transition-state theory on optB88-vdW//r2SCAN+rVV10 predicts that the reaction C6H9* + H2 → BuCCH + H* at a full inhibitor layer of 1-hexyne (bound by BuCCH → C6H9* + ½ H2; 5.6 per nm²) on TiN(100) (clean surface) (1.78 nm² supercell, gas pressure 10 Pa) (remark: r2SCAN+rVV10 missed its lab check on layers' densities and losses; may be too slow, as its settled product isn't used) has a kB T² d ln k/dT for the reaction from the adsorbed state at 250 °C of 0.59 eV, a log10 of the forward rate constant from the adsorbed state (s⁻¹) at 250 °C of 6.4, a log10 of the reverse rate constant in s⁻¹ at 250 °C of 11.7, an activation energy from the local Arrhenius slope for gaseous product desorption at 250 °C of 1.51 eV, a log10[k_des(product) (s⁻¹)] at 250 °C of 3.9 and a log10 of the reaction probability per impingement at T = 250 °C of -14.3.

transition-state theory on optB88-vdW//r2SCAN+rVV10 gives the reaction MoCl5 → MoCl4* + Cl* on Cu (100), bare (1.01 nm² supercell, gas pressure 10 Pa) (remark: r2SCAN+rVV10 missed its lab check on sticking probabilities; the saddle may be that of another motion) a kB T² d ln k/dT for the reaction from the adsorbed state at 250 °C of 0.23 eV, a log10 of the forward rate constant from the adsorbed state (s⁻¹) at 250 °C of 10.6, a log10 of the reverse rate constant in s⁻¹ at 250 °C of 8.0 and a log₁₀ of the forward reaction rate per surface site (s⁻¹) at 250 °C, back reaction ignored of 4.1.

transition-state theory on rev-vdW-DF2//r2SCAN+rVV10 gives the reaction MoCl5 → MoCl4* + Cl* at a full inhibitor layer of aniline (bound by aniline → C6H6N* + ½ H2; 2.7 per nm²) on W (110), bare (1.48 nm² supercell, gas pressure 10 Pa) (remark: not checked against measurements; from a constrained structure, not a true saddle; the inhibitors move aside, over an unknown barrier; with estimated vibrations) a kB T² d ln k/dT for the reaction from the adsorbed state at 400 °C of 0.18 eV, a log10 of the forward rate constant from the adsorbed state (s⁻¹) at 400 °C of 11.9 and a log₁₀ of the forward reaction rate per surface site (s⁻¹) at 400 °C, back reaction ignored of 4.1.

transition-state theory on ωB97M-V//r2SCAN+rVV10 predicts that the reaction O-H* + Ru(EtCp)2 → O-Ru(EtCp)* + EtCpH (Ru(EtCp)2 = bis(ethylcyclopentadienyl)ruthenium) at a full inhibitor layer of phenylphosphonic acid (bound by PhPO3H2 + OH* → PC6H6O3* + H2O; 3.4 per nm²), less one molecule per cell, on amorphous SiO2 with 4.1 OH per nm² (1.45 nm² cell, gas at 10 Pa) (remark: not checked against measurements; from a constrained structure, not a true saddle; one patch of a glass that a learned potential made; the slab has a lower form; with estimated vibrations) has a kB T² d ln k/dT for the reaction from the adsorbed state at 250 °C of 2.46 eV, a log10 of the forward rate constant from the adsorbed state (s⁻¹) at 250 °C of -12.6 and a log10 of the reaction probability per impingement at T = 250 °C of -23.5.